Simulation summary

AlNaSi in P4/nmm, No. 129 by r2SCAN -> avg. Bader charge (Na) 0.82 e, avg. Bader charge (Al) 1.77 e, avg. Bader charge (Si) -2.59 e